{"compound": "aluminium", "system": "indium on a lattice site", "method": "DFT-r2SCAN", "remark": "the same calculation in PBEsol missed its lab check", "one third of the trace of the isotropic elastic dipole tensor, Tr(P)/3 (positive if the defect expands the lattice) [eV]": 5.5}
{"compound": "gaseous SnH2(PMe3)", "system": "name: dihydrido(trimethylphosphine)tin", "method": "ωB97M-V//ωB97X-D3(BJ)", "Sn 5p AO contribution to the excess-electron MO (fragmented anion) [%]": 99, "square root of the mean-square radius of the fragmented anion's excess-electron orbital [Å]": 2.2}
{"compound": "a-InGaZnO (In:Ga:Zn = 3:1:2)", "system": "O atom (of a hydroxyl; neighbours Zn at 2.07 Å (which has 4 O), In at 2.12 Å (5 O); H at 0.981 Å; 0.98 Å from the defect) at interstitial H (charge +1; as a hydroxyl; nearest metals Zn at 2.4 Å, In at 2.7 Å, In at 2.7 Å, In at 2.7 Å and Ga at 3.4 Å), spectral broadening 1 eV, measured ZnO peak used as the energy calibration standard", "method": "r2SCAN with a full core hole", "remark": "not checked against measurements; a learned potential made the glass", "O K-edge XAS peak cross-section (1st of 2 peaks) [Mb]": 1.48, "absolute height of the 2nd of 2 peaks in the oxygen K-edge absorption spectrum [Mb]": 0.50}
{"compound": "bare W(110) surface", "system": "reaction Br* + H* → HBr (ligand's removal by adsorbed hydrogen; following HBr → Br* + H*), lateral cell area of 1.13 nm²", "method": "RPBE//r2SCAN+rVV10", "remark": "not checked against measurements; no saddle was found", "activation energy barrier (Ea) [eV]": 2.28}
{"compound": "reaction IrO(EtCp)* → Ir(EtCp)* + O* on Ir(211)", "method": "r2SCAN+rVV10//rev-vdW-DF2", "remark": "this method puts whole depositions too far uphill", "reaction energy for separately adsorbed reactants and products [eV]": -0.98}
{"compound": "one CO2 molecule on free-standing pristine hexagonal bilayer SiO2", "system": "at the transition state for passing through", "method": "r2SCAN+rVV10", "centre-of-mass distance to the sheet's mid-plane [Å]": 1.11, "acute angle between the molecule's axis and the sheet's normal [degrees]": 0, "q_Bader(molecule) [e]": -0.05, "shortest distance from the molecule's O to the sheet's O [Å]": 2.68, "nearest C–Si distance (C in the molecule, Si in the sheet) [Å]": 3.11, "longest C-O bond length in the molecule [Å]": 1.175}
{"compound": "TiN (100), bare", "system": "reaction [C5H4N]* + MoCl5 → Cl* + [C5H4N]MoCl4* at a full inhibitor layer of pyridine (bound by pyridine → C5H4N* + ½ H2; 4.5 per nm²), less one molecule per cell,, slab cell with a surface area of 1.78 nm²", "method": "rev-vdW-DF2//r2SCAN+rVV10", "remark": "not checked against measurements; in the adsorbed product the ligand only bridges to the surface; other bonds change too", "energy of the adsorbed products relative to the separated reactants [eV]": -1.36}
{"compound": "chlorine-terminated Si(001)-2×1 surface, in-plane strain +3.0% (positive = tensile)", "system": "reaction SiCl2(g) + Cl* → SiCl3* (insertion in a surface bond) at a surface Si atom, lateral cell area of 2.51 nm²", "method": "transition-state theory on rev-vdW-DF2//r2SCAN+rVV10", "remark": "not checked against measurements", "log10 of the gas-surface reaction rate in s⁻¹ per free site at a reactant gas pressure of 1 Torr and 400 °C": 0.1, "log10 of the gas-surface reaction rate in s⁻¹ per free site at a reactant gas pressure of 1 Torr and 600 °C": 0.5, "log10 of the gas-surface reaction rate in s⁻¹ per free site at a reactant gas pressure of 1 Torr and 800 °C": 0.7, "log10 of the gas-surface reaction rate in s⁻¹ per free site at a reactant gas pressure of 1 Torr and 1000 °C": 0.9, "lg(k/s⁻¹), adsorbed state → TS, at 400 °C": 9.3, "lg(k/s⁻¹), adsorbed state → TS, at 600 °C": 9.8}
{"compound": "B–I bond scission of BI* to B* + I* over Mo(110)", "method": "harmonic transition-state theory on RPBE//rev-vdW-DF2", "remark": "no saddle was found on the path", "log₁₀(k_−1/s⁻¹), reverse step, per site with θ = 1 for each reacting adsorbate, T = 300 °C": 5.9}
{"compound": "gaseous W(OH)4⁻", "system": "anion of: tetrahydroxotungsten", "method": "ωB97M-V//ωB97X-D3(BJ)", "2S+1 (ground state)": 2}
{"compound": "cobalt monosilicide", "space_group": "No. 198", "system": "freestanding 0.66 nm thick membrane with (100) surface orientation, made, slab of 12 atomic layers ending in Co/Si on each side, both truncated 0.87 Å above the next Co/Si plane, 300 K, current flow along the in-plane <100> axis of higher conductance", "method": "PBEsol on rescaled r2SCAN geometries", "remark": "not checked against measurements; functionals differ widely on its moments", "ballistic conductance per unit width [G₀/nm]": 3.44, "Sharvin conductance per unit cross section GSh/A [×10¹⁵ S/m²]": 0.405, "bulk-normalized ballistic conductance per area": 5.35, "electrical conductivity normalized to the bulk value for the same constant relaxation time": 4.71, "ratio of majority-spin to total ballistic conductance [%]": 47}
{"compound": "gas-phase dissociative ionization e⁻ + ZnH(OMe) → Zn(OMe)⁺ + H + 2 e⁻", "method": "B2GP-PLYP-D3(BJ)//ωB97X-D3(BJ)", "remark": "not checked against measurements", "thermodynamic threshold (T = 0 K) [eV]": 11.71}
{"compound": "SiBrI2* → SiI2* + Br* on C49 TiSi2(021) (Si-terminated, a < c < b setting)", "method": "harmonic transition-state theory on r2SCAN+rVV10//rev-vdW-DF2", "remark": "the same calculation in rev-vdW-DF2 missed its lab check on barriers; an adsorbate has partly split; the barrier may be far too high, as the path may not begin at the reactant's lowest pose; an earlier saddle may be higher", "log₁₀(k_−1/s⁻¹), reverse step, per site with θ = 1 for each reacting adsorbate, T = 300 °C": 2.8}
{"compound": "CH3NHCCH on Al/Co-terminated CoAl(110)", "method": "detailed balance with unit sticking on rev-vdW-DF2", "remark": "this method missed its lab check on binding energies", "log10 of the desorption rate constant in s⁻¹ at 200 °C": -16.5, "log10 of the desorption rate constant in s⁻¹ at 300 °C": -10.5, "log10 of the desorption rate constant in s⁻¹ at 400 °C": -6.3}
{"compound": "cyclo[CH(SiCl)CHCHCHCH]* → Cp(ads) + SiCl* on the Co/Si-terminated (110) surface of CoSi2", "method": "harmonic transition-state theory on rev-vdW-DF2", "remark": "this method missed its lab check on barriers", "log10 of the forward rate coefficient in s⁻¹ at 200 °C": 6.3, "log10 of the forward rate coefficient in s⁻¹ at 300 °C": 7.7, "log10 of the forward rate coefficient in s⁻¹ at 400 °C": 8.7, "log₁₀(k_−1/s⁻¹), reverse step, per site with θ = 1 for each reacting adsorbate, T = 300 °C": 4.2}
{"compound": "gas-phase reaction CoCp(CO)2 + Si(CH3)(OSiH3)3 → Co(CH3)(CO)2 + Si(OSiH3)3(cyclo[CHCHCHCHCH])", "system": "second reactant: a molecular model of a methyl; surface modeled: a low-k organosilicate", "method": "ωB97M-V//ωB97X-D3(BJ)", "remark": "not checked against measurements", "singlet TS enthalpy at 298 K with respect to the isolated reactants (step 1 of 2) [kJ/mol]": 214.3}
{"compound": "Si4O5N2 with an amorphous structure", "system": "one CO2 molecule, at one supercell's bottleneck, ringed by 6 Si, 3 N and 3 O atoms and centred 1.77 Å from the nearest atom of the empty host, with a closest C–O contact of 2.40 Å", "method": "r2SCAN+rVV10", "remark": "a learned potential made the glass; for the intact gas, which may also react with the glass", "length of the activated jump [Å]": 2.1, "maximum host-atom displacement between the endpoints of the migration step [Å]": 0.2, "ETS − E(shallower site) for that single hop at coarser settings [eV]": 0.18, "activation energy for that single hop out of the deeper well (coarser computational settings) [eV]": 0.35}
{"compound": "gaseous ClNO2", "system": "name: nitryl chloride", "method": "CCSD(T)//ωB97X-D3(BJ)", "remark": "not checked against measurements", "vertical ionization energy [eV]": 12.37, "IP_ad (cation is a complex of weakly interacting fragments) [eV]": 10.70, "electron affinity (vertical) [eV]": 0.46, "adiabatic electron affinity (AEA) with a strongly stretched anion geometry [eV]": 2.48, "VDE (anion optimizes to a highly stretched structure) [eV]": 3.74}
{"compound": "scandium trialuminide", "space_group": "No. 221", "system": "manganese at the aluminum position", "method": "RPBE on r2SCAN geometries", "local magnetic moment on Mn [μ_B]": 3.03}
{"compound": "clean copper (100) surface", "system": "ordered monolayer of the thiol C12H23F3S (R-SH → RS* + ½ H2, R = 12,12,12-trifluorododecyl), 3.16 × 10¹⁴ molecules/cm², 1 per cell", "method": "optB88-vdW on rev-vdW-DF2 geometries", "remark": "not checked against measurements; noisy by about 0.05 eV", "bare-surface work function Φ0 [eV]": 4.85}
{"compound": "Ca-substituted ZnO in the rocksalt structure (Ca cation-site fraction 4.17%)", "system": "fully relaxed Zn46Ca2O48 supercell, one special quasi-random structure", "method": "r2SCAN+rVV10", "average AIM (Bader) charge of Zn [e]": 1.33, "average AIM (Bader) charge of Ca [e]": 1.52, "average AIM (Bader) charge of O [e]": -1.34}
{"compound": "ZrGa2", "space_group": "No. 65", "system": "r²SCAN meta-GGA geometry, axes labelled b, c, a from longest to shortest", "method": "r2SCAN with spin–orbit coupling", "average Fermi velocity [×10⁵ m/s]": 6.54}
{"compound": "H solute at the Σ9 (221)[1-10] STGB in fcc Rh", "system": "interstitial site, solute coverage 1.15 atoms/nm²", "method": "PBEsol + Landauer transport", "remark": "the same calculation in r2SCAN missed its lab check on pure metals' clean boundaries; may not be converged", "excess specific resistance relative to the clean boundary [fΩ m²]": 0.001, "specific resistance (resistance × area) [fΩ m²]": 0.409, "mean probability of electron backscattering at the interface [%]": 47.9, "area-normalised Landauer conductance, G/A [×10¹⁵ S/m²]": 1.170}
{"compound": "a single Sb adatom on bare monoclinic HfO2(-111)", "system": "unreacted with the surface", "method": "DFT-PBEsol", "remark": "the same calculation in r2SCAN+rVV10 missed its lab check", "energy gain on adsorption of an isolated atom, E(slab) + E(free atom) − E(adatom/slab) [eV]": 1.27}